Simulation summary

formula & system & theory & remark & Arrhenius activation energy of the reaction from the adsorbed state (250 °C) [eV] & log10 of the prefactor of the reaction from the adsorbed state in s⁻¹ (250 °C) & log10 of the rate constant of the reaction from the adsorbed state in s⁻¹ (250 °C) & log10 of the reverse rate constant in s⁻¹ (250 °C) & log10 of the reaction probability per collision (250 °C) \\
\hline
amorphous Si3N4, surface groups: 4.3 NH2/nm² + 4.3 NH/nm² & reaction [C4H11O3Si]* + Ru(tmm)(CO)3 → [C4H11O3Si]Ru(tmm)(CO)2* + CO (Ru(tmm)(CO)3 = tricarbonyl(trimethylenemethane)ruthenium) at a full inhibitor layer of butyltrihydroxysilane (bound by Si(nBu)(OH)3 + NH2* → SiC4H11O3* + NH3; 3.4 per nm²), less one molecule per cell,, lateral cell area 1.16 nm², under 10 Pa of gas & transition-state theory on r2SCAN+rVV10 & not checked against measurements; its edge-sharing tetrahedra may be unusually reactive; one patch of a glass that a learned potential made; the reference layer relaxed to a lower form; the slab has a lower form; with estimated vibrations & 1.86 & 13.5 & -4.4 & 9.8 & -16.0 \\